Calculated properties

B2GP-PLYP-D3(BJ)//ωB97X-D3(BJ) run on the gas-phase ion-pair formation e⁻ + AsMe2(OSiMe3) → AsMe2⁺ + OSiMe3⁻ + e⁻ (remark: not checked against measurements) finished: 0 K thermochemical threshold energy = 8.70 eV
PBE0-D3(BJ)//ωB97X-D3(BJ) run on gas-phase dissociative electron attachment e⁻ + Se(OH)(OtBu) → Se(OtBu) + OH⁻ (remark: not checked against measurements) finished: 0 K thermochemical threshold energy = 1.20 eV
PBE0-D3(BJ)//ωB97X-D3(BJ) run on gas-phase dissociative ionization e⁻ + Cr(CO)4(NCMe) → Cr(CO)4⁺ + MeCN + 2 e⁻, NCMe: acetonitrile (remark: not checked against measurements; a ground state's spin is unsure) finished: 0 K thermochemical threshold energy = 8.34 eV
CCSD(T)//ωB97X-D3(BJ) run on gas-phase dissociative ionization e⁻ + Si(SiMe3)F3 → SiF3 + SiMe3⁺ + 2 e⁻ (remark: not checked against measurements) finished: 0 K thermochemical threshold energy = 10.02 eV